Computed values

[DD-PBE0 on HSE06 geometries] aluminum nitride, Li(Al)–Ga(Al) pair, charge +1, spin 3/2, about Cs symmetry, nucleus: Al with 4 N at 1.87 to 1.90 Å, 1.9 Å from the atom with the most spin, mean of 2 alike (remark: the isotropic part lacks core polarization): isotropic ²⁷Al HFCC = -9.01 MHz, ²⁷Al anisotropic hyperfine constant b (A∥ = a + 2b) = 0.40 MHz
[r2SCAN on HSE06 geometries] alpha-aluminum oxide in R-3c, H(i)–Zn(Al) pair, charge +1, spin 1/2, about C1 symmetry, nucleus: Al with 6 O at 1.82 to 1.98 Å, 1.89 Å from the atom with the most spin (remark: the isotropic part lacks core polarization): isotropic ²⁷Al HFCC = -20.7 MHz, ²⁷Al anisotropic hyperfine constant b (A∥ = a + 2b) = 0.67 MHz